Simulation summary

r2SCAN shifted to the HSE06 gap run on TiY3Na4S8 in R-3m, no. 166 finished: refractive index in the long-wavelength limit = 2.16, ε∞ = 4.65, n(589 nm) = 2.25, birefringence Δn at long wavelengths = 0.123, Δn(589 nm) = 0.142, energy at which direct absorption first reaches 1 per micrometre = 2.38 eV
HSE06 run on Cd3AgCl8 in C2/m, no. 12 finished: calculated band gap = 1.09 eV
r2SCAN run on Ga2ZnIr2TiLi2 in P-4m2, no. 115 finished: ε2 at 3 eV excluding the intraband (Drude) term = 19, ε2 at 5 eV excluding the intraband (Drude) term = 7.5
r2SCAN run on PtCoVTa in Pmmm, no. 47 finished: largest local spin moment inside an integration sphere = 1.21 μ_B
r2SCAN run on In5Ag4 in C2/m, no. 12 finished: ε2 at 3 eV excluding the intraband (Drude) term = 6.1, ε2 at 5 eV excluding the intraband (Drude) term = 2.1
r2SCAN run on Au3Pd8 in C2/m, no. 12 finished: μ0M = 0.13 T, spin polarization P at the Fermi energy = -51 %
r2SCAN shifted to the HSE06 gap run on K2AlF5·H2O in Cmcm, no. 63 finished: energy at which direct absorption first reaches 1 per micrometre = 8.78 eV, calculated absorption onset energy minus bandgap = 0.42 eV, energy at which direct absorption first reaches 10 per micrometre = 9.96 eV, direct absorption coefficient at 589 nm = 0.00 per μm, η_max of an ideal 0.5 μm thick solar cell (direct transitions only) = 0.0 %
r2SCAN run on Ag4RuY5 in P4/mmm, no. 123 finished: unscreened Drude ħω_p = 4.31 eV, lowest principal unscreened plasma frequency = 4.16 eV, lowest volume plasmon energy Ep = 11.47 eV, plasmonic FOM (−Re ε/Im ε) at 633 nm = 0.28, solar-weighted absorptance of an optically thick sample = 41 %, visible light transmittance of a 10 nm film = 43 %
r2SCAN run on BiSc2P in R-3m, no. 166 finished: heat of formation = -1.23 eV/atom
r2SCAN run on SrCu6Ge2 in P4/mmm finished: average volume per atom = 15.4 Å³ per atom
r2SCAN+U shifted to the HSE06 gap run on MoCeLi2F8 in P-1, no. 2 finished: energy at which direct absorption first reaches 1 per micrometre = 5.85 eV, calculated absorption onset energy minus bandgap = 1.40 eV, energy at which direct absorption first reaches 10 per micrometre = 9.71 eV, direct absorption coefficient at 589 nm = 0.00 per μm, η_max of an ideal 0.5 μm thick solar cell (direct transitions only) = 0.0 %
r2SCAN run on Co4FeHf in F-43m, no. 216 finished: absolute local spin moment on Hf including SOC = 0.36 μ_B, absolute local spin moment on Fe including SOC = 3.10 μ_B, absolute local spin moment on Co including SOC = 1.70 μ_B, net spin magnetisation including spin-orbit coupling = 8.66 μB per formula unit
r2SCAN+rVV10 run on C10H10N12O2Zn in P21/c, no. 14 finished: calculated minimum direct band gap = 2.91 eV
r2SCAN run on ZnAgBa2 in P4/mmm, no. 123 finished: optical dielectric constant (real part, 633 nm) = -1.2, imaginary dielectric function ε2(633 nm) = 5.3
r2SCAN+U+rVV10 run on MnAgTl2Cl6 in I4/m, no. 87 finished: number of electrons in occupied 6s states per Tl atom = 2.0, normalized first moment of the occupied Tl 6s projected density of states about EF = -3.58 eV, number of electrons in occupied 6p states per Tl atom = 0.7, number of electrons in occupied 4d states per Ag atom = 9.7, normalized first moment of the occupied Ag 4d projected density of states about EF = -3.03 eV, number of electrons in occupied 3d states per Mn atom = 5.1
r2SCAN+rVV10 run on PaOI3 in C2/m, no. 12 finished: Pa–O nearest-neighbor distance = 2.21 Å, Pa–I nearest-neighbor distance = 2.90 Å
r2SCAN run on Ir7Ho4Ge6 in Im-3m, no. 229 finished: mean Bader atomic volume of holmium = 14.0 Å3, mean Bader atomic volume of iridium = 19.9 Å3, mean Bader atomic volume of germanium = 15.6 Å3
r2SCAN run on AuPd14Ni in Amm2, no. 38 finished: g(EF) = 1.08 per eV per atom
r2SCAN run on Ga3Ni2Mn in P4/mmm, no. 123 finished: slope of ln(magnetic moment) vs. ln(volume) = 1.09, bulk modulus = 136 GPa
r2SCAN run on ScNiAs in Pnma finished: electric field gradient Vzz at Sc = -1.32 ×10²¹ V/m², scandium electric field gradient (EFG) asymmetry parameter = 0.55, unsigned quadrupole coupling constant (QCC) of Sc = 7.01 MHz, highest pure quadrupole resonance frequency of scandium = 1.46 MHz, electric field gradient Vzz at Ni = 1.41 ×10²¹ V/m², nickel electric field gradient (EFG) asymmetry parameter = 0.69
r2SCAN run on YScNiRh in F-43m finished: unscreened Drude ħω_p = 5.72 eV, lowest volume plasmon energy Ep = 11.94 eV, plasmonic FOM (−Re ε/Im ε) at 633 nm = 0.22, solar-weighted absorptance of an optically thick sample = 41 %, visible light transmittance of a 10 nm film = 45 %, average interband dielectric loss factor ε″ over the 800–2500 nm band = 23
r2SCAN run on Sr2GaTaO6 in Fm-3m finished: shear modulus μ = 104 GPa, Young's modulus of elasticity = 262 GPa, ν = 0.26, mass density = 7.05 g/cc, bulk modulus = 183 GPa, universal elastic anisotropy index = 0.04
r2SCAN+U run on CrBiNa2F8 in Cmmm, no. 65 finished: number of electrons in occupied 2p states per F atom = 5.7, normalized first moment of the occupied F 2p projected density of states about the VBM = -3.47 eV
r2SCAN run on PtPd3B in Immm, no. 71 finished: color coordinate L* = 81, color coordinate a* = 1, b* value = 8, CIE 1976 a,b chroma = 8